| Crystal | Space group | System | Method | Remark | Total spin magnetic moment of the cell [μB] | Largest atomic spin magnetic moment [μB] |
|---|---|---|---|---|---|---|
| Ruddlesden-Popper Ba2ZrO4 | I4/mmm | Na substituting for Ba, 1 in 10 | DFT (PBEsol) | doubtful | 0.206 | 0.015 |